tetragonal Ag2HgGeSe4 in No. 82 was studied in MS1, where its energy of formation equals -0.2 eV/atom.
Within HSE, trigonal PdAu2AgIn in No. 156 is found to have an energy of formation of -0.2 eV/atom.
tetragonal ScPd5As in No. 123 was studied in HSE, where its energy of formation equals -0.9 eV/atom.
Within GGA-PBEsol, AgIn2AsS2 in I-4m2 is found to have an energy of formation of -0.3 eV/atom.